{"formula": "low-density amorphous InGaZnO4 (4.75 g/cm³)", "case": "O atom (bonded to 3 In and 1 Zn; 2.61 Å from the defect) at an O vacancy holding one H (charge +1; as H on metal; the missing O was bonded to 1 In, 2 Ga and 1 Zn; nearest metals Ga at 1.9 Å, Ga at 2.2 Å, In at 2.3 Å, Zn at 2.5 Å and Ga at 3.0 Å)", "xc": "LAK on r2SCAN geometries", "remark": "such values missed their lab check; a learned potential made the glass; the sign means little, as η is near 1", "¹⁷O quadrupolar coupling constant C_Q [MHz]": -1.74}
{"formula": "amorphous oxide with a metal composition of In:Ga:Zn = 3:2:1", "case": "O atom (bonded to 3 In; 2.71 Å from the defect) at interstitial H (charge +1; as a hydroxyl; nearest metals Zn at 2.4 Å, Ga at 2.5 Å, In at 2.6 Å, In at 2.9 Å and Ga at 3.0 Å)", "xc": "HSE06 on r2SCAN geometries", "remark": "such values missed their lab check; a learned potential made the glass", "¹⁷O quadrupolar coupling constant C_Q [MHz]": 5.63}
{"formula": "amorphous oxide with a metal composition of In:Ga:Zn = 1:2:1", "case": "O atom (bonded to 1 Ga and 2 Zn; 3.52 Å from the defect) at an O vacancy (charge +2; the missing O was bonded to 1 Ga and 3 Zn; nearest metals Zn at 2.2 Å, Zn at 2.4 Å, Ga at 2.7 Å, Zn at 2.9 Å and In at 3.5 Å)", "xc": "LAK on r2SCAN geometries", "remark": "such values missed their lab check; a learned potential made the glass", "¹⁷O quadrupolar coupling constant C_Q [MHz]": 4.35}
{"formula": "amorphous oxide with a metal composition of In:Ga:Zn = 2:1:1", "case": "O atom (of a hydroxyl; neighbours Ga at 1.98 Å (which has 4 O), Zn at 2.26 Å (5 O), In at 2.28 Å (6 O); H at 1.016 Å; 1.02 Å from the defect) at interstitial H (charge +1; as a hydroxyl; nearest metals Ga at 2.3 Å, Zn at 2.5 Å, In at 2.7 Å, Ga at 2.7 Å and Zn at 2.8 Å)", "xc": "LAK on r2SCAN geometries", "remark": "such values missed their lab check; a learned potential made the glass", "¹⁷O quadrupolar coupling constant C_Q [MHz]": 4.53, "EFG asymmetry parameter η": 0.70}
{"formula": "amorphous oxide with a metal composition of In:Ga:Zn = 10:1:1", "case": "O atom (of a hydroxyl; neighbours In at 2.18 Å (which has 5 O), In at 2.19 Å (5 O); H at 0.982 Å; 0.98 Å from the defect) at interstitial H (charge +1; as a hydroxyl; nearest metals In at 2.6 Å, In at 2.6 Å, In at 3.0 Å, In at 3.1 Å and In at 3.2 Å)", "xc": "r2SCAN", "remark": "such values missed their lab check; a learned potential made the glass; includes a lasting rearrangement of the glass; the sign means little, as η is near 1", "¹⁷O quadrupolar coupling constant C_Q [MHz]": 5.67, "EFG asymmetry parameter η": 0.82}
{"formula": "amorphous oxide with a metal composition of In:Ga:Zn = 1:1:4", "case": "O atom (bonded to 4 Zn; 3.17 Å from the defect) at an O vacancy holding two H (charge +2; as one H on metal and a hydroxyl; the missing O was bonded to 1 Ga and 2 Zn; nearest metals Ga at 1.8 Å, Zn at 1.9 Å, Zn at 2.9 Å, Ga at 3.3 Å and Zn at 3.4 Å)", "xc": "r2SCAN", "remark": "such values missed their lab check; a learned potential made the glass", "¹⁷O quadrupolar coupling constant C_Q [MHz]": -2.07, "EFG asymmetry parameter η": 0.83}
{"formula": "Ga-Zn-O in the amorphous phase (Ga:Zn at. ratio 1:1)", "case": "O atom (bonded to 2 Ga and 1 Zn at 1.86 to 1.99 Å), undefected host, quenched structure no. 2", "xc": "r2SCAN", "remark": "such values missed their lab check; a learned potential made the glass", "¹⁷O quadrupolar coupling constant C_Q [MHz]": 4.89, "EFG asymmetry parameter η": 0.28}
{"formula": "amorphous oxide with a metal composition of In:Ga:Zn = 2:1:2", "case": "O atom (bonded to 1 In, 1 Ga and 1 Zn at 1.88 to 2.09 Å), undefected host, quenched structure no. 2", "xc": "LAK on r2SCAN geometries", "remark": "such values missed their lab check; a learned potential made the glass", "¹⁷O quadrupolar coupling constant C_Q [MHz]": 4.32}
{"formula": "In-Zn-O in the amorphous phase (In:Zn at. ratio 1:1)", "case": "O atom (bonded to 1 In and 2 Zn at 1.86 to 2.02 Å), undefected host, quenched structure no. 1", "xc": "r2SCAN with semicore states", "remark": "such values missed their lab check; a learned potential made the glass", "¹⁷O quadrupolar coupling constant C_Q [MHz]": 4.16}
{"formula": "amorphous oxide with a metal composition of In:Ga:Zn = 1:3:2", "case": "O atom (bonded to 1 In and 3 Zn; 3.47 Å from the defect) at interstitial H (charge -1; as a hydroxyl; nearest metals Ga at 2.4 Å, Zn at 2.5 Å, In at 3.1 Å, Ga at 3.4 Å and Zn at 3.7 Å)", "xc": "r2SCAN", "remark": "such values missed their lab check; a learned potential made the glass; it may ionize in a larger cell; metals trap two of the electrons, and in HSE06 such forms are almost never as stable as charge +1", "¹⁷O quadrupolar coupling constant C_Q [MHz]": -2.80, "EFG asymmetry parameter η": 0.32}
{"formula": "amorphous oxide with a metal composition of In:Ga:Zn = 3:1:2", "case": "O atom (bonded to 2 In and 2 Zn; 3.40 Å from the defect) at an O vacancy (charge 0; the missing O was bonded to 2 In and 1 Ga; nearest metals In at 1.7 Å, In at 2.3 Å, Ga at 2.4 Å, Ga at 3.1 Å and Zn at 3.5 Å)", "xc": "r2SCAN", "remark": "such values missed their lab check; a learned potential made the glass; it may ionize in a larger cell; the sign means little, as η is near 1", "¹⁷O quadrupolar coupling constant C_Q [MHz]": -2.08, "EFG asymmetry parameter η": 0.99}
{"formula": "amorphous In2O3", "case": "O atom (bonded to 4 In; to 3 In without the defect; 2.47 Å from the defect) at interstitial H (charge -1; as H on metal; nearest metals In at 1.8 Å, In at 2.0 Å, In at 2.5 Å, In at 3.3 Å and In at 3.7 Å)", "xc": "HSE06 on r2SCAN geometries", "remark": "such values missed their lab check; a learned potential made the glass; usually not the lowest form at this charge", "¹⁷O quadrupolar coupling constant C_Q [MHz]": -1.56}
{"formula": "In-Ga-O in the amorphous phase (In:Ga at. ratio 1:2)", "case": "O atom (bonded to 1 In and 2 Ga; 3.33 Å from the defect) at interstitial H (charge -1; as a hydroxyl; nearest metals In at 2.6 Å, In at 2.7 Å, Ga at 2.9 Å, Ga at 3.0 Å and Ga at 3.2 Å)", "xc": "HSE06 on r2SCAN geometries", "remark": "such values missed their lab check; a learned potential made the glass; metals trap two of the electrons, and in HSE06 such forms are almost never as stable as charge +1; includes a lasting rearrangement of the glass", "¹⁷O quadrupolar coupling constant C_Q [MHz]": 5.23}
{"formula": "amorphous oxide with a metal composition of In:Ga:Zn = 4:1:1", "case": "O atom (bonded to 3 In and 1 Zn at 1.93 to 2.49 Å), undefected host, quenched structure no. 4", "xc": "r2SCAN with semicore states", "remark": "such values missed their lab check; a learned potential made the glass", "¹⁷O quadrupolar coupling constant C_Q [MHz]": 1.50}
{"formula": "Ga-Zn-O in the amorphous phase (Ga:Zn at. ratio 1:2)", "case": "O atom (bonded to 1 Ga and 2 Zn; to 1 Ga and 3 Zn without the defect; 2.82 Å from the defect) at interstitial H (charge -1; as H on metal; nearest metals Ga at 1.5 Å, Zn at 2.2 Å, Zn at 2.3 Å, Zn at 2.9 Å and Zn at 3.4 Å)", "xc": "LAK on r2SCAN geometries", "remark": "such values missed their lab check; a learned potential made the glass; usually not the lowest form at this charge", "¹⁷O quadrupolar coupling constant C_Q [MHz]": 4.30}
{"formula": "amorphous Ga2O3", "case": "O atom (bonded to 3 Ga; 3.34 Å from the defect) at an O vacancy (charge 0; the missing O was bonded to 3 Ga; nearest metals Ga at 1.3 Å, Ga at 1.7 Å, Ga at 2.4 Å, Ga at 3.3 Å and Ga at 3.7 Å)", "xc": "r2SCAN", "remark": "such values missed their lab check; a learned potential made the glass", "¹⁷O quadrupolar coupling constant C_Q [MHz]": 5.63, "EFG asymmetry parameter η": 0.80}